Calculated properties

formula  symmetry  theory  remark  Pugh ratio (K/G)  longitudinal sound velocity [km/s]  transverse sound velocity [km/s]  average sound velocity [km/s]  θD [K]  theoretical minimum κL [W/m·K]
C12H36AgBiI12N4  P-1  r2SCAN+rVV10  -  2.04  2.53  1.38  1.54  186  0.49
monoclinic CrXeF₆  #14  r2SCAN+U+rVV10  -  2.01  2.77  1.51  1.69  198  0.50
hexagonal Ga₃CoDy₈  #186  DFT-r2SCAN  -  1.87  3.37  1.89  2.10  215  0.47
monoclinic Au₂Ca₈N₃  #12  DFT-r2SCAN  metallic, and in good metals electrons carry most of the heat  3.27  4.07  1.90  2.14  220  0.52
tetragonal TaO₅As  #85  DFT-r2SCAN  -  1.14  5.05  3.21  3.53  454  1.2
YZr5  Amm2  DFT-r2SCAN  metallic, and in good metals electrons carry most of the heat  1.89  4.78  2.66  2.96  303  0.66
orthorhombic Ni₇Co₅  #65  DFT-r2SCAN  metallic, and in good metals electrons carry most of the heat  2.12  6.27  3.37  3.77  510  1.5
tetragonal NpOSe  #129  DFT-r2SCAN  metallic, and in good metals electrons carry most of the heat  1.75  4.43  2.52  2.80  320  0.78
orthorhombic gadolinium titanate (Gd₂Ti₂O₇)  #36  DFT-r2SCAN  -  2.71  5.90  2.93  3.29  428  1.2
tetragonal Mn₃Nb₅  #123  DFT-r2SCAN  metallic, and in good metals electrons carry most of the heat  2.60  6.16  3.10  3.48  418  1.1
monoclinic Sc₆CuSe₅  #12  DFT-r2SCAN  metallic, and in good metals electrons carry most of the heat  1.52  5.47  3.24  3.59  391  0.89
Rb2KRhH6  Fm-3m  DFT-r2SCAN  -  1.55  3.81  2.25  2.49  296  0.74